DFT results

At the RPBE ΔSCF on r2SCAN+rVV10 geometries level, a surface Ir atom (bonded to 9 Ir, and to N of the adsorbate; 0.2 Å above the adsorbate-free surface's top heavy atom) beside intact adsorbed SiMe3(NMe2) on adsorbate-free Ir (111) facet (coverage 0.98 per nm²) (remark: its lab check passed, but had no case like this) shows a core-level Ir 4f7/2 binding energy (from the Fermi level, calibrated to one measured line) of 60.54 eV and a core-level Ir 4f7/2 binding-energy shift (relative to the substrate's own line) of -0.27 eV.